At the HISS level, an O vacancy near the interface of amorphous Al2O3 on β-Ga2O3(-201) (0.7 Å into the amorphous Al2O3 from interface 2, at a site bonded to 2 Al + 2 Ga) (remark: one site in one model; a metastable level in HSE06; the same calculation in HSE06 missed its lab check) shows a (+1/0) trap energy level above the β-Ga2O3 valence band (ET − EV) of 4.46 eV.
At the B3LYP-D4/C-PCM level, aq. HO2⁻ oxidation of Si(OH)3-SiH3 (Si-Si bond, Si cluster model) (1 further explicit water, etchant at 1 mol/L, multistep oxidation) (remark: this method missed its lab check; with so few waters the separated reactants lie too high, so the etchant seems too reactive) shows an increase in Gibbs energy at 25 °C across the pair of points setting the barrier in ωB97M-V of 26.6 kJ/mol.
According to r2SCAN, an O atom (bonded to 3 In and 1 Ga; 3.11 Å from the defect) at an O vacancy (charge +2; the missing O was bonded to 2 In and 2 Zn; nearest metals Zn at 2.1 Å, In at 2.3 Å, In at 2.4 Å, Zn at 2.6 Å and Ga at 3.2 Å) in amorphous InGaZnO4 (remark: not checked against measurements; a learned potential made the glass; without the cell's charged background, about 0.2 eV higher per unit of positive charge; with the core hole its sign may differ) has an O 1s BE shift (initial state only) vs. mean O BE of the defect-free film of 0.16 eV and an initial-state O 1s core-level binding energy shift relative to the same atom in the defect-free structure of 0.23 eV.
According to DD-PBE0 + transition-state theory with r2SCAN prefactors, interstitial H in non-crystalline In-Ga oxide of metal ratio In:Ga = 2:1 (independent structural model 7 with 180 atoms) (remark: a learned potential made the glass; the activation energy is too high, to judge by measurements) has a log10 of the defect diffusion coefficient in cm²/s for charge state +1 at 100 °C of -20.3, a log10 of the defect diffusion coefficient in cm²/s for charge state +1 at 200 °C of -16.2, a log10 of the defect diffusion coefficient in cm²/s for charge state +1 at 300 °C of -13.5 and a log10 of the defect diffusion coefficient in cm²/s for charge state +1 at 400 °C of -11.7.
According to r2SCAN+rVV10 + harmonic transition-state theory on rescaled r2SCAN geometries and vibrations, Cl_i migration in palladium (Pd) (#225) (P_Cl2 = 1 bar, hypothetical dilute solution with compound formation suppressed) (remark: not checked against measurements; run without spin, though r2SCAN would give the crystal moments) has a common logarithm of the permeability coefficient in atoms per metre per second at 100 °C of -29.2, a common logarithm of the permeability coefficient in atoms per metre per second at 400 °C of -8.3 and a common logarithm of the permeability coefficient in atoms per metre per second at 800 °C of 1.4.
According to LAK on r2SCAN geometries, an O atom (neighbours Ga at 1.83 Å (which has 4 O), Ga at 1.85 Å (4 O), Ga at 2.12 Å (5 O); 3.38 Å from the defect) at an O vacancy holding one H (charge -1; as H on metal; the missing O was bonded to 3 Ga; nearest metals Ga at 1.8 Å, Ga at 1.9 Å, Ga at 2.4 Å, Ga at 3.3 Å and Ga at 3.6 Å) in amorphous-phase Ga2O3 (remark: such values missed their lab check; a learned potential made the glass; metals trap two of the electrons, and in HSE06 such forms are almost never as stable as charge +1) has a ¹⁷O C_Q of 4.56 MHz and a η (EFG) of 0.49.
At the PBE0-D3(BJ) level, the gas-phase reaction Ti(NEtMe)4 + HF → TiF(NEtMe)3 + HNEtMe shows a size of the imaginary frequency along the reaction coordinate at the transition state of 270 cm^-1, a r‡(F···H), breaking of 1.145 angstrom, a r‡(Ti···N), breaking of 2.090 angstrom, a length of the incipient N-H bond at the first-order saddle point of 1.263 angstrom and a length of the incipient Ti-F bond at the first-order saddle point of 2.788 angstrom.
At the ωB97M-V/C-PCM//B3LYP-D4 level, the breaking of the Si-O bond in a cluster model of SiO2, SiF3-OSiF3, by HF with H3O⁺ participation in the aqueous phase (1 M pre-complexed etchant, +3 explicit H2O, associative route, alternative to the lowest route found) (remark: this method missed its lab check) shows a Gibbs energy of activation at 25 °C taken as the largest increase from the reactants or any preceding minimum of 63.7 kJ/mol.
At the HSE06 level, Y on Si's site in zinc-blende GeSi (F-43m) (with the pure elements as reservoirs) (remark: not converged with the cell's size; a hybrid suits this metal reservoir poorly; not checked against measurements) shows a formation energy at the VBM for charge state +1 of 1.71 eV and a formation energy at the VBM for charge state 0 of 1.97 eV.
According to harmonic transition-state theory on rev-vdW-DF2, splitting of CHCHCHCH* into CHCHCH* + CH* on the mixed nitrogen/titanium-terminated TiN(100) surface (remark: this method missed its lab check on barriers) has a base-10 logarithm of the forward reaction rate constant in s⁻¹ at 200 °C of -6.5, a base-10 logarithm of the forward reaction rate constant in s⁻¹ at 300 °C of -3.3, a base-10 logarithm of the forward reaction rate constant in s⁻¹ at 400 °C of -1.1 and a log10 of the reverse rate constant in s⁻¹ at 300 °C, per site at unit coverages of 8.6.
According to r2SCAN+rVV10, a shorted capacitor of polar (Pca21) Hf0.5Zr0.5O2 (001) between RuAl(110) electrodes (4 cation planes thick, ordered alloy, CsCl-type RuAl strained to fit the film, abrupt single-domain model, polarization counted from cubic fluorite) (remark: not checked against measurements; rough, as the film has no bulk-like middle) has a normalized out-of-plane polarization P/P_bulk in the middle of the film of 102 %.
According to ωB97M-V//ωB97X-D3(BJ), the gas-phase dissociation TaCl2(NMe2)⁻ → TaCl2⁻ + NMe2 (remark: not checked against measurements; a ground state's spin is unsure) has a dissociation energy D_0 of 3.23 eV.